Computed values

tetragonal CuMn4Ti5 [P4/mmm, No. 123] by DFT-r2SCAN (remark: doubtful) → formation energy -0.14 eV/atom
tetragonal Pt3RhZr2Si4 [P-4m2, No. 115], neutral missing silicon atom (site 1 of 3), 40-atom cell, from the pure elements by PET-OMat-S (machine-learned potential) → formation energy 1.36 eV
Ta4Se7S [Cm] by r²SCAN+D3(BJ) (remark: doubtful: it includes the strain energy of another functional's geometry) → formation energy -0.93 eV/atom
Ra2ZnBi2 [Ibam] by HISS → calculated band gap 0.93 eV